Calculations on (NH4)2Fe(C2O4)Cl3·2H2O in #11 with r2SCAN+U+rVV10 yield an electron effective mass along b of 50 m_e.